Simulation summary

La(Hf) substitutional point defect at the 180° domain wall with (010) wall plane in FE orthorhombic Pca2_1 Hf0.5Zr0.5O2, with the tetragonal pattern kept and the polar layers in register, cations ordered in planes that alternate along c, at +1% biaxial strain across the polar axis, charge -1, defect at (0, 0, 0) of the non-polar parent's cell, one defect per 53 Å² of wall, wall moving with oxygen staying in its cation tetrahedron by LDA on r²SCAN+rVV10 geometries (remark: not checked against measurements; uncorrected for its images' field, which can attract the wall) → energy barrier for the domain wall to step through the defect in the easier direction 0.013 eV, activation energy of the single wall step that crosses the defect, taken in the harder direction 0.354 eV, overall barrier to wall passage through the defect, lower-barrier direction 0.331 eV, overall energy barrier for the domain wall to pass the defect, harder direction 0.486 eV
an extra Ru atom in amorphous Ti35Al15N50, relaxed from the largest voids, mean over sites by r²SCAN (remark: a learned potential made the glass) → net Bader charge on Ru in the relaxed resting position -0.45 e, QTAIM atomic volume of Ru at the equilibrium position 20.1 Å³, magnetic moment of Ru at rest 0.0 μB, nearest-neighbor distance of Ru in the relaxed structure 2.05 Å
the Σ3 (111)[1-10] symmetric tilt grain boundary in fluorite NiSi2 by r²SCAN (remark: not checked against measurements) → work of separation of the interface 1.59 J/m²
2H-WSe2 (P63/mmc) with Re on 4.17% of the W sites (6.7×10²⁰ cm⁻³), bulk layered crystal, periodic array of neutral dopants, at the undoped r2SCAN+rVV10 lattice, a competing form, site symmetry -6m2 by r²SCAN+rVV10 (remark: not checked against measurements) → energy relative to the preferred form with site symmetry mm2 0.03 eV, average Re nearest-neighbor distance 2.517 Å, distance of Re from the ideal lattice position 0.00 Å
gaseous TaCl5(C2H4)⁺, doublet, rearranged, cation of: pentachloro(ethylene)tantalum by ωB97X-D3(BJ) → d_min(Ta–Cl) 2.233 Å, d_min(Ta–C) 3.825 Å
reaction CpH* → (Cp)* + H* on Al-terminated θ-CuAl2(001) by harmonic transition-state theory on rev-vdW-DF2 (remark: this method missed its lab check on barriers) → lg(k_fwd/s⁻¹) at 200 °C 3.8, lg(k_fwd/s⁻¹) at 300 °C 5.5, lg(k_fwd/s⁻¹) at 400 °C 6.7, log10 of the backward rate constant in site⁻¹ s⁻¹ at 300 °C and unit coverages 6.5, base-10 logarithm of the reactive sticking coefficient at 300 °C -0.1
indium phosphide, V_{In} defect, net spin 2 μB at charge -1 and 1 μB at charge -2 by r²SCAN (remark: the same atoms are lower as another defect; the spin is unsure; such values missed their lab check) → ħω_eff, charge state q = -1, along the -1/-2 configuration coordinate 9 meV, relaxation energy in charge state -2, from the equilibrium geometry of charge state -1 0.18 eV, Huang–Rhys factor on the q = -2 potential energy surface, starting from the q = -1 structure 14, ħω_eff, charge state q = -2, along the -1/-2 configuration coordinate 12 meV
amorphous InGaZnO4 (cooled at 3 K/ps), O atom (bonded to 3 In and 1 Ga; 3.34 Å from the defect) at interstitial H (charge +1; as a hydroxyl; nearest metals Zn at 2.4 Å, Zn at 2.5 Å, In at 2.6 Å, In at 2.8 Å and Ga at 3.3 Å) by LAK on r²SCAN geometries (remark: such values missed their lab check; a learned potential made the glass) → ¹⁷O quadrupolar coupling constant C_Q 2.75 MHz